Crystal; Symmetry; Method; Result; experiment
Cs4P2Se9; No. 15; r2SCAN+rVV10 shifted to the HSE06 gap; "refractive index at 589 nm in a direction 18° from the a axis 2.28; refractive index nb at 589 nm 2.32; refractive index at 589 nm at 21° to the c axis 2.61"; -
La4CoNi2; No. 12; DFT (r2SCAN); "mean net atomic charge of La from Bader analysis 0.92 e; mean net atomic charge of Co from Bader analysis -1.11 e; mean net atomic charge of Ni from Bader analysis -1.28 e"; -
Li2Sr3Tl; No. 164; DFT (r2SCAN); "Vzz(Tl) 5.25 ×10²¹ V/m²; EFG asymmetry parameter η at the Tl site 0.00"; -
Th2Hg3Sn3; No. 47; DFT (r2SCAN); worst-axis resistivity scaling figure of merit ρ0 × λ 16.3 ×10⁻¹⁶ Ω m²; -
C10H13ClN2O4; No. 4; r2SCAN with spin–orbit coupling; "spin-splitting energy ΔE (VB) 0.00 meV; conduction band spin-splitting energy 0.00 meV"; -
Ti2Sn3O10; No. 35; r2SCAN shifted to the HSE06 gap; "a-axis refractive index at 589 nm 2.15; refractive index nb at 589 nm 2.12; index of refraction for c-polarized light (589 nm) 2.26"; -
AgCuIrO4; Imma; r2SCAN+U; E_f -0.70 eV/atom; -
Sc3MgC; No. 194; DFT (r2SCAN); cell volume per atom 20.8 Å^3/atom; -
C17H15BrN2O2; No. 2; hybrid DFT (HSE06); "calculated minimum vertical gap between the valence and conduction bands 3.76 eV; calculated energy gap including spin-orbit interaction 3.76 eV"; -
MnFe4B2P; No. 140; DFT (r2SCAN); "volume-normalized absorption cross section of a small nanosphere in water (400–700 nm) 16 μm²/μm³; volume-normalized absorption cross section of a small nanosphere in water (700–1350 nm) 5.2 μm²/μm³"; -
AgZnAl2; No. 166; DFT (r2SCAN); cell volume per atom 16.0 Å^3/atom; -
Na2PuAgSb2; No. 26; r2SCAN+rVV10; calculated bandgap 0.00 eV; -
M-niobium pentoxide; -; DFT (r2SCAN); conduction-band effective mass 0.56 m_e; Nb2O5 (α): electron mass = 4 m_e (oxygen-deficient, n-type, Seebeck effect)
Ag2GeO2F2; No. 12; DFT (r2SCAN); "energy above the hull (EAH) 32 meV/atom; cohesive energy 3.85 eV/atom; density 7.00 g cm⁻³"; -
La2PtP2; No. 194; hybrid DFT (HSE06); calculated energy gap including spin-orbit interaction 0.00 eV; -
TlSc(SO4)2; No. 164; r2SCAN with spin–orbit coupling; "spin-splitting energy ΔE (VB) 0.00 meV; valence-band spin-splitting strength αv 0.00 eV Å; conduction band spin-splitting energy 0.00 meV; spin-splitting coefficient αCB 0.00 eV Å"; -